Simulation summary

Within r2SCAN meta-GGA, the (001) face of calcium magnesium tin oxide (CaMgSnO4) (Imma) (Ca termination above 2 O, from the bulk band edges) is found to have an E_vac − E_VBM of 5.1 eV.
Within r2SCAN meta-GGA, the (001) face of lanthanum niobium oxide (LaNb3O9) (P2_1/m) (2 O termination above La, from the bulk band edges) is found to have an E_vac − E_VBM of 6.6 eV.
Within HSE06 hybrid DFT, the (010) CsSeCN surface (Pnma) (CsSeCN termination above CsSeCN, from the bulk band edges) is found to have an E_vac − E_VBM of 5.7 eV.
the (10-10) NiLa6Ge2S14 surface (P3) (S termination above S and La, from the bulk band edges) was studied in HSE06 hybrid DFT, where its E_vac − E_VBM equals 6.3 eV.
the (11-1) Ga2Cu2SeS3 surface (C2) (GaS2 termination above Cu, from the bulk band edges) was studied in r2SCAN meta-GGA, where its E_vac − E_VBM equals 5.3 eV.
Within r²SCAN+rVV10, the (110) surface of HgCdS2 (Pna21) (ending in CdS over HgS, from the bulk band edges) is found to have an E_vac − E_VBM of 5.9 eV.
The (010) face of strontium manganese zirconium sulfide (Sr2MnZrS5) (Cmc2_1) (a half layer of S termination above MnS, from the bulk band edges) was studied in HSE06 hybrid DFT, where its E_vac − E_VBM equals 6.7 eV.
The (101) surface of ZrGeO4 (I41/a) (ending in ZrO over O, from the bulk band edges) was studied in r2SCAN meta-GGA, where its E_vac − E_VBM equals 6.8 eV.
The (001) face of calcium titanium oxide (Ca3Ti2O7) (I4/mmm) (O termination above Ca, from the bulk band edges) was studied in HSE06 hybrid DFT, where its E_vac − E_VBM equals 5.5 eV.
Within r2SCAN meta-GGA, the (10-10) face of barium titanium oxide (BaTiO3) (P6_3/mmc) (a half layer of Ba2O2 termination above 2 O, from the bulk band edges) is found to have an E_vac − E_VBM of 4.3 eV.
the (130) MgCaSrSbP surface (Cmc2_1) (Ca termination above Mg, from the bulk band edges) was studied in r²SCAN+rVV10, where its E_vac − E_VBM equals 3.4 eV.
Within r2SCAN meta-GGA, the (102) face of copper mercury gallium sulfide (CuHg2GaS4) (I-4) (S termination above CuHg2GaS2, from the bulk band edges) is found to have an E_vac − E_VBM of 5.4 eV.
Within HSE06 hybrid DFT, the (100) Sn2Zn2AsP3 surface (C2) (a half layer of P termination above ZnSn, from the bulk band edges) is found to have an E_vac − E_VBM of 5.5 eV.
The (001) face of lithium aluminum chloride (LiAlCl4) (P2_1/c) (2 Cl termination above Li, from the bulk band edges) was studied in HSE06 hybrid DFT, where its E_vac − E_VBM equals 8.9 eV.
The (10-10) surface of BiRuSbO6 (P-31c) (ending in Sb (out of RuSb) over half a plane of O, half a plane of O, Ru (out of RuSb) and Bi2O4, from the bulk band edges) was studied in HSE06 hybrid DFT, where its E_vac − E_VBM equals 6.3 eV.
Within r2SCAN meta-GGA, the (110) face of LaNiBi intermetallic (F-43m) (LaNiBi termination above LaNiBi, from the bulk band edges) is found to have an E_vac − E_VBM of 3.5 eV.
Within HSE06 hybrid DFT, the (10-11) Zn2Sr2Sb2O surface (P6_3/mmc) (a half layer of SrZn2 termination above O, from the bulk band edges) is found to have an E_vac − E_VBM of 3.2 eV.
the (01-12) GaZr2P3O12 surface (R-3c) (a half layer of GaO2 termination above PO2, from the bulk band edges) was studied in HSE06 hybrid DFT, where its E_vac − E_VBM equals 8.1 eV.
the (111) C9H7NaO7 surface (P-1) (H termination above H (out of HO), NaC2, O (out of HO) and O, from the bulk band edges) was studied in HSE06 hybrid DFT, where its E_vac − E_VBM equals 6.7 eV.
Within r2SCAN meta-GGA, the (14-50) face of yttrium indium oxide (Y3InO6) (R-3) (O termination above YO, from the bulk band edges) is found to have an E_vac − E_VBM of 5.2 eV.
the (112) TiGeO4 surface (I-4m2) (2 O termination above TiGe, from the bulk band edges) was studied in HSE06 hybrid DFT, where its E_vac − E_VBM equals 9.2 eV.
Within HSE06 hybrid DFT, the (110) face of mercury zinc sulfide (Hg2ZnS3) (Cmc2_1) (HgZnS termination above S, from the bulk band edges) is found to have an E_vac − E_VBM of 6.2 eV.
The (110) face of nickel gallium oxide (NiGa2O4) (P4_122) (a half layer of Ga termination above NiGaO4, Ga, NiGaO4, Ga, NiGaO4 and Ga, from the bulk band edges) was studied in r²SCAN+U, where its E_vac − E_VBM equals 6.2 eV.
the (010) Ga4GeS7 surface (Pc) (GaS termination above Ge, from the bulk band edges) was studied in r2SCAN meta-GGA, where its E_vac − E_VBM equals 6.2 eV.